Calculations on sodium iron selenide (Na2FeSe2) in Ibam, no. 72 with vdW-DF2 (remark: not the ground state) yield a largest on-site spin moment of 3.339 Bohr magnetons. With DFT (PBEsol), we obtain for Si_{C} in Y2CS in P6_3/mmc, no. 194 (sublattice concentration 1/8) a calculated energy of the lowest unoccupied state relative to the highest occupied state of 0.000 eV. Calculations on a two-dimensional crystal of HfZrS2Se2 with HISS+SOC (remark: doubtful) yield a conduction band minimum below the vacuum level of 4.85 eV. Calculations on a (101)-oriented film of magnesium platinum palladium boride (Mg2Pt4Pd2B) (approx. thickness: 9 Å, orientation: {111} (parent cubic basis)) with DFT (r2SCAN) yield an electron work function of 5.02 eV. Calculations on the (100) surface plane of Rh-Au compound RhAu4 in I4/m, no. 87 (film thickness 9.5 Å) with hybrid DFT (HSE06) yield a density of states N(E) averaged over approximately E_F ± 0.2 eV of 0.511 states/eV per atom. With rev-vdW-DF2, we obtain for a neutral Mn-on-Ga antisite in Mn4ZnGaC2 in P-6m2 (32-atom cell, from the pure elements) (remark: doubtful: it includes the strain energy of another functional's geometry) a formation enthalpy of 1.24 eV. With mBEEF, we obtain for the Mo-Al compound Mo3Al8 in C2/m, no. 12 (remark: doubtful: the average over energy may be far from the value at the Fermi level itself, and can even change the other way) a density of states N(E) averaged over approximately E_F ± 0.4 eV of 0.157 states/eV per atom. With hybrid DFT (HSE06), we obtain for In_{Ge} (site 2 of 3) in SnGe3Si10 in R3m, no. 160 (sublattice concentration 1/9) (remark: doubtful: it includes the strain energy of another functional's geometry) a substitutional energy of 1.00 eV. With DFT (r2SCAN), we obtain for Ag_{Ni} in Ni-Cu-In compound Ni4CuIn in F-43m, no. 216 (sublattice concentration 1/16) (remark: not the ground state; doubtful) a substitutional energy of 1.07 eV. Calculations on Cu substituting for Ag in Ag2HgGeSe3Te in Cm (1 in 8) with hybrid DFT (HSE06) (remark: doubtful: it includes the strain energy of another functional's geometry) yield a substitutional energy of -0.12 eV. Calculations on the (101) surface plane of iron silicide (Fe8Si) in I4/mmm, no. 139 (film thickness 9.3 Å) with DFT (r2SCAN) yield a spin polarization around the Fermi energy of -44.22 % and a largest on-site spin moment of 3.045 Bohr magnetons. Calculations on Va_{Mg}^0 in Ca-Mg-Au compound CaMg2Au2 in P4/mmm, no. 123 (30-atom host supercell, chemical potentials taken from the elemental phases) with AM05 (remark: doubtful: it includes the strain energy of another functional's geometry) yield a formation enthalpy of 0.99 eV. With DFT (r2SCAN), we obtain for the Ba-Sr-Mg compound Ba2Sr8Mg in C2/m, no. 12 a density of states N(E) averaged over approximately E_F ± 0.4 eV of 1.359 states/eV per atom. Calculations on the (110) surface plane of Nb-Pt compound Nb8Pt in I4/mmm, no. 139 (film thickness 13.7 Å) with DFT (r2SCAN) yield a density of states N(E) averaged over approximately E_F ± 0.2 eV of 0.990 states/eV per atom. With DFT (PBEsol), we obtain for barium lead niobium oxide (Ba2PbNb2O8) in R-3m, no. 166 a cell volume per atom of 16.7 A^3/atom. Calculations on the (110) surface of Mg5In4Al in P4/mmm (8.9 Å film) with PET-OMat-S (machine-learned potential) yield a surface energy per unit area of 0.52 J m⁻².